Simulation summary

DFT (PBEsol) gives Si in Fd-3m (under a constant hydrostatic tension of 2 GPa, in shear on (111) along [11-2], other stresses relaxed, stress and strain counted from the hydrostatic state) a τ_true(γ = 1.4%) of 0.73 GPa, a τ_true(γ = 3.5%) of 1.78 GPa, a τ_true(γ = 7%) of 3.33 GPa, a τ_true(γ = 10.5%) of 4.56 GPa, a τ_true(γ = 14%) of 5.45 GPa and a τ_true(γ = 17.5%) of 6.15 GPa.

RPBE gives an ordered substitutional alloy with Mn occupying 1/8 of the Al sites in AlN in P6₃mc (wurtzite structure, neutral Al7MnN8 cell of symmetry P3m1, in shear on (10-10) along [-12-10], other stresses relaxed) a τ_true(γ = 1.4%) of 1.19 GPa, a τ_true(γ = 3.5%) of 2.95 GPa, a τ_true(γ = 7%) of 5.94 GPa, a τ_true(γ = 10.5%) of 8.83 GPa, a τ_true(γ = 14%) of 11.2 GPa and a τ_true(γ = 17.5%) of 13.0 GPa.